DFT results

Task: estimate the LDA result for CuSn2(110) (space group Fm-3m) (11.3 Å slab).
Answer: calculated E_gap 0.00 eV

Task: estimate the PET-OMat-S (machine-learned potential) result for Ni substituting for Zn in LaPdZnGe2 (space group I-4m2) (1 in 5).
Answer: substitution energy -0.32 eV

Q: What does PBEsol give for a (010) film of LaRu2B2 (about 9 Å thick)?
A: The mean density of states in a window of roughly ±0.2 eV centred on EF is 0.612 states/eV per atom.

Q: What does CAM-B3LYP give for O_i^0 in F2MnO8P2V (space group P-1) (cell size N_atoms = 28)?
A: The calculated maximum gap around the Fermi energy is 6.135 eV, the calculated energy of the lowest unoccupied state relative to the highest occupied state is 6.135 eV, the total magnetization of the cell is 8 μ_B and the highest spin magnetic moment among all atomic sites is 3.471 μ_B.

Task: estimate the HSE06 result for Ir5Ti6W(010) (space group Cmmm) (6.4 Å slab).
Answer: calculated E_gap 0.00 eV

Q: What does r2SCAN+SOC give for the (100) surface of NbW4Mo (space group C2/m) (11.7 Å film)?
A: The surface energy γ is 3.69 J/m2.

Q: What does HSE06 give for C2InSZr4 (space group P-6m2)?
A: The calculated E_gap is 0.00 eV.

Q: What does LDA give for tellurium disulfide (space group C2)?
A: The calculated E_gap is 1.21 eV.

Task: estimate the HSE06 result for I6KMnSb (space group P312).
Answer: calculated maximum gap around the Fermi energy 3.435 eV, calculated energy of the lowest unoccupied state relative to the highest occupied state 3.435 eV and highest spin magnetic moment among all atomic sites 4.515 μ_B

Task: estimate the PBEsol result for a (001) film of MnBiSe2Br (about 13 Å thick, with Sb for the outermost Bi).
Answer: highest spin magnetic moment among all atomic sites 4.300 μ_B

Q: What does r2SCAN give for a film, in (100) orientation, of barium copper sulfide fluoride (thickness ≈ 8 Å)?
A: The ionisation energy is 3.50 eV.

Task: estimate the optB88-vdW result for AlRhRuTi(110) (space group F-43m) (10.6 Å slab).
Answer: mean density of states in a window of roughly ±0.2 eV centred on EF 0.515 states/eV per atom

Task: estimate the HSE06 result for Br substituting for O in rutile SnO2 (space group P42/mnm) (1 in 16).
Answer: substitution energy 5.48 eV

Task: estimate the PBEsol result for Zn_Al in AlAu (space group Pnma) (doped with 25% zinc).
Answer: mean density of states in a window of roughly ±0.4 eV centred on EF 0.227 states/eV per atom

Task: estimate the r2SCAN result for Ga3Mg (space group I4/mmm).
Answer: a-axis lattice constant 4.080 Å and cell parameter along the c axis 8.569 Å

Task: estimate the PBEsol result for the (010) surface of CaPtSi (space group P21/c) (5.7 Å film).
Answer: surface energy γ 1.19 J/m2